We ran r2SCAN+rVV10 + transition-state theory with a kT/h prefactor on Si dangling bond back-bonded to two Si and one O near the Al2O3/Si(001) interface (0.6 Å into the Si from interface 1, the upper (001) face of Si against Al2O3, total charge 0, reaction: Si• + NH3 → Si-NH2 + H) (remark: one path at one site in one model; the bonds that change differ from those named; the released atom ends up bonded, not free; not checked against measurements) and found that its log10 of the zero-point-corrected reverse rate per second (at 125 °C) is 10.5 and its log10 of the zero-point-corrected reverse rate per second (at 400 °C) is 11.7.
We ran r2SCAN on r2SCAN+rVV10 geometries on a surface O atom (bonded to H and Si, and to Hf of the adsorbate; 0.1 Å above the adsorbate-free surface's top heavy atom) beside the adsorbed product of the step Si-O-H* + HfCl4 → Si-O-HfCl3* + HCl (earlier: SiCl4 binds at O-H and loses Cl as HCl, then H2O replaces the grafted group's Cl with OH, releasing HCl (three times)) on α-cristobalite SiO2(101) with 4.9 single silanols per nm² (coverage 0.61 per nm²) (remark: the product may have lower forms) and found that its Bader charge of O (ground state) is -1.48 e and its Bader charge of O (with the core hole, counting its charge) is -1.05 e.
We ran BEEF-vdW on rescaled rev-vdW-DF2 geometries on Rh(100) with subsurface interstitial C (most stable subsurface site within 2.15 Å of the surface, 1.7 C per nm²) (remark: the same calculation in rev-vdW-DF2 missed its lab check on pure metals) and found that its absorption energy (C taken from gaseous CH4 minus 2 H2, negative if exothermic) is 2.00 eV and its energy relative to C on the surface is 1.17 eV.
When an O atom (bonded to 3 Al at 1.81 to 1.88 Å; 0.6 Å into the amorphous Al2O3 from the interface) in a stack of amorphous Al2O3 on amorphous InGaZnO4 is calculated with HSE06 ΔSCF (remark: atoms' shifts narrowly missed their lab check; one small model of the interface; the band offset between the layers probably has the wrong sign), the core-level O 1s binding-energy shift (relative to the mean line inside the amorphous InGaZnO4) is 0.21 eV.
When the reaction N-[C2H6ClSi]* + MoCl5 → N-MoCl4* + [C2H6ClSi]Cl at a full inhibitor layer of dichlorodimethylsilane (bound by SiMe2Cl2 + H* → SiC2H6Cl* + HCl; 2.6 per nm²) on amorphous Si3N4 with 4.3 NH2 and 4.3 NH per nm² (1.16 nm² cell, gas at 10 Pa) is calculated with transition-state theory on rev-vdW-DF2//r2SCAN+rVV10 (remark: not checked against measurements; from a constrained structure, not a true saddle; its edge-sharing tetrahedra may be unusually reactive; its electronic state is in doubt; one patch of a glass that a learned potential made; the final products' energy is unknown; the slab has a lower form; with estimated vibrations), the log10 of the net rate per site in s⁻¹, ignoring competing reactions (250 °C) is -31.9, the log10 of the net rate per site in s⁻¹, ignoring competing reactions (400 °C) is -25.2 and the log10 of the net rate per site in s⁻¹, ignoring competing reactions (550 °C) is -21.0.
When the etch step (*Si)(*SiH)2SiF + F2(g) → (*Si)(*SiH)SiF2 + *SiHF (F2 breaking the Si-Si chain bond) on slab of Si(110) whose top-layer atoms are each capped with one H (simulation cell of 1.25 nm²) is calculated with r2SCAN+rVV10 (remark: its k-points omit Γ, so the gap may be too wide), the computed gap of the thin slab with its surface states (before the step) is 2.08 eV.
We ran B3LYP-D4/C-PCM with no outer waters on the monoanion [RuF3(OH)(H2O)2]⁻ in water solution (octahedral, S = 1/2) and found that its O-H bond length of the most positive H is 0.973 Å, its zero-point energy is 180.5 kJ/mol and its coordination number of Ru is 6.
When an isolated 1.12 nm thick (10-10) slab of hexagonal Mo1 P1 (space group P-6m2) (thickness: 8 atomic layers, termination: asymmetric (P on top), adsorbate: H (ordered, top side only), coverage: 9.7 atoms/nm²) is calculated with RPBE on rescaled r2SCAN geometries (remark: not checked against measurements), the adsorption energy per H atom (against ½ H2, negative if bound, without zero-point energy) is -0.19 eV.